DFT results

With LAK on r²SCAN geometries, we obtain for a Ga atom (bonded to 4 O; 3.72 Å from the defect) at interstitial H (charge -1; as H on metal; nearest metals Zn at 1.8 Å, In at 1.9 Å, Ga at 2.6 Å, Zn at 2.7 Å and Ga at 3.4 Å) in amorphous InGaZnO4 of low density (5.53 g/cm³) (remark: such values missed their lab check; a learned potential made the glass; usually not the lowest form at this charge) a quadrupole coupling C_Q of ⁷¹Ga of 14.7 MHz.